DFT results

Calculations on Mn_Co at the Σ9 (221)[1-10] STGB in fluorite-structured CoSi2 (one solute atom per 1.27 nm²) with RPBE (remark: not checked against measurements; a lower, rearranged form isn't counted) yield a segregation energy from a substitutional site in bulk CoSi2 (negative if bound) (most stable site) of -0.55 eV.